Calculations on Sn_Zn near the a-Al$_{2}$O$_{3}$/a-InGaZn$_{4}$O$_{7}$ interface (7.0 Å deep in the a-InGaZn$_{4}$O$_{7}$ layer measured from interface 2, bonded to 4 O) with r2SCAN (remark: one site in one model; shallow levels aren't counted) yield a q for E$_{VBM}$ ≤ E$_{F}$ ≤ E$_{CBM}$ in a-InGaZn$_{4}$O$_{7}$ of 2 e.